Within HSE06 on r2SCAN geometries, a Ga atom (bonded to 5 O; 3.72 Å from the defect) at an O vacancy (charge 0; the missing O was bonded to 3 In; nearest metals In at 1.6 Å, In at 2.0 Å, In at 2.2 Å, Ga at 3.0 Å and Zn at 3.2 Å) in amorphous mixed oxide of indium, gallium and zinc in the atomic proportions 4:2:3 (remark: such values missed their lab check; a learned potential made the glass) is found to have a quadrupole coupling C_Q of ⁷¹Ga of 18.1 MHz.
Within B2GP-PLYP-D3(BJ)//ωB97X-D3(BJ), the gas-phase dissociation nBu → CH3CH2CH2CH + H (parent molecule: butyl radical) (remark: not checked against measurements; a ground state's spin is unsure) is found to have a bond dissociation energy at 0 K of 4.53 eV.
Hf on Ru's site at the coherent twin boundary on (111) in Ru (Fm-3m) was studied in r²SCAN (remark: not checked against measurements), where its segregation energy (on the site nearest the fault plane, negative if bound) equals 0.254 eV and its segregation energy (on the lowest site near the fault, negative if bound) equals -0.093 eV.
Within vdW-DF2, dicobalt hexacarbonyl tert-butylacetylene adsorbed on bare NiSi(010), in the setting Pnma, whose b is the shortest axis (coverage 0.44 per nm², intact) (remark: may include a relaxation of the slab itself; partly dissociated, with a bond stretched by over 18%; the thin slab distorts; the surface is metastable, as it has a lower form; a bond of the surface opens) is found to have a shortest bond from adsorbate C to surface Ni of 1.95 Å.
wurtzite GaN with Lu on 33.3% of the cation sites (stress-free, one quasi-random Ga32Lu16N48 cell, single domain) was studied in r²SCAN (remark: not checked against measurements), where its elastic constant C11 equals 259 GPa, its elastic constant C12 equals 130 GPa, its elastic constant C13 equals 118 GPa, its elastic constant C33 equals 225 GPa and its elastic constant C44 equals 71 GPa.
An O atom (bonded to 1 Ga and 2 Zn; 3.73 Å from the defect) at interstitial H (charge -1; as a hydroxyl; nearest metals Ga at 2.4 Å, Ga at 2.5 Å, Zn at 2.5 Å, Zn at 3.2 Å and In at 3.4 Å) in InGaZnO4 (amorphous, low density, 4.75 g/cm³) was studied in LAK on r2SCAN geometries (remark: such values missed their lab check; a learned potential made the glass; metals trap two of the electrons, and in HSE06 such forms are almost never as stable as charge +1; includes a lasting rearrangement of the glass), where its quadrupole coupling C_Q of ¹⁷O equals 5.10 MHz.
The point defect N_i in HfO4Zr (P2_1) (an ordered alloy) was studied in DD-RSH-CAM (remark: a lower state may be missing; a further charge may be stable; this method missed its lab check), where its highest stable charge equals 3 e and its lowest stable charge equals -3 e.
A Zn atom (bonded to 5 O; 2.72 Å from the defect) at interstitial H (charge +1; as a hydroxyl; nearest metals Ga at 2.3 Å, Zn at 2.4 Å, Ga at 2.5 Å, Zn at 2.7 Å and Ga at 2.9 Å) in amorphous In-Ga-Zn oxide (In:Ga:Zn = 1:2:1) was studied in LAK on r2SCAN geometries (remark: such values missed their lab check; a learned potential made the glass), where its quadrupole coupling C_Q of ⁶⁷Zn equals 30.1 MHz.
gaseous MeCp (name: methylcyclopentadienyl radical) was studied in PBE0-D3(BJ)//ωB97X-D3(BJ) (remark: not checked against measurements), where its vertical ionization energy equals 7.97 eV, its vertical electron affinity equals 1.35 eV and its anion vertical detachment energy equals 1.75 eV.
The band of the bend of GeH bonded to three Si (2 modes per cell) at the reacting site after the step GeH4(g) → GeH3* + H* (at neighbouring atoms of two dimers in one row (bare Ge and bare Ge)) on bare silicon (001) surface with a 2×1 reconstruction (2.4 nm² cell) was studied in GGA-PBEsol (remark: not checked against measurements; the product may have lower forms; rough, from few k-points), where its infrared intensity (per cell, summed over both in-plane directions) equals 410 km/mol.
the gas-phase reaction ZrCl3(OiPr) → ZrCl3 + OiPr was studied in a collision-limit estimate on PBE0-D3(BJ) (remark: not checked against measurements), where its log10 of an upper bound on the high-pressure rate constant in s⁻¹ (200 °C) equals -34.5, its log10 of an upper bound on the high-pressure rate constant in s⁻¹ (300 °C) equals -25.3 and its log10 of an upper bound on the high-pressure rate constant in s⁻¹ (400 °C) equals -18.7.
the surface reaction CH3C(ads) → CH2C(ads) + H(ads) on C49-TiSi2(021) with Si termination (lattice parameters a < c < b) was studied in harmonic transition-state theory on r2SCAN+rVV10//rev-vdW-DF2 (remark: the same calculation in rev-vdW-DF2 missed its lab check on barriers), where its log10 of the forward rate constant in s⁻¹ (200 °C) equals 0.7, its log10 of the forward rate constant in s⁻¹ (300 °C) equals 2.6, its log10 of the forward rate constant in s⁻¹ (400 °C) equals 4.0 and its log10 of the backward rate constant in s⁻¹ (300 °C, per site at unit coverages) equals 5.4.